Simulation summary

Formula & Symmetry & Theory & Density of states within about 0.4 eV of the Fermi level [states/eV per atom] \\
\hline
CoRuSi$_{3}$V & R3m & HSE12s & 0.347 \\